Q: What does r²SCAN give for La2ScCu3Ge4 (space group P-4m2)?
A: The DOS at EF is 0.14 per eV per atom.

Task: estimate the r²SCAN result for CrMn4Ru (space group C2).
Answer: DOS at EF 0.64 per eV per atom

Task: estimate the r²SCAN result for TiNb3N4 (space group Pm-3m).
Answer: DOS at EF 0.46 per eV per atom

Task: estimate the r²SCAN result for LaPdGa2Ge (space group Imm2).
Answer: DOS at EF 0.24 per eV per atom

Q: What does r²SCAN give for Ti2Ga (space group P63/mmc)?
A: The DOS at EF is 0.70 per eV per atom.

Q: What does r²SCAN give for Mg16ZnAl12 (space group Cm)?
A: The DOS at EF is 0.31 per eV per atom.

Q: What does r²SCAN give for V5MoCr6 (space group Cmmm)?
A: The DOS at EF is 0.85 per eV per atom.

Task: estimate the r²SCAN result for FeSi-type manganese monosilicide.
Answer: DOS at EF 0.25 per eV per atom

Task: estimate the r²SCAN result for MgHfZn4 (space group P6/mmm).
Answer: DOS at EF 0.27 per eV per atom

Task: estimate the r²SCAN result for NiZnSn (space group F-43m).
Answer: DOS at EF 0.41 per eV per atom

Task: estimate the r2SCAN+rVV10 result for AuMo6Te6 (space group C2).
Answer: DOS at EF 0.35 per eV per atom

Task: estimate the r2SCAN+rVV10 result for Bi2Cu2InO4Te2 (space group I4/mmm).
Answer: DOS at EF 0.16 per eV per atom